Computed values

## orthorhombic Mn2MoB4 in Immm, No. 71
r²SCAN results
nearest-neighbour spacing d(B–B): 1.78 Å
minimum Mn–B interatomic distance: 2.14 Å
minimum Mo–B interatomic distance: 2.34 Å

## triclinic Nb2Cu3O8 in P-1, No. 2
r²SCAN+U results
minimum Nb–O interatomic distance: 1.80 Å
minimum Cu–O interatomic distance: 1.90 Å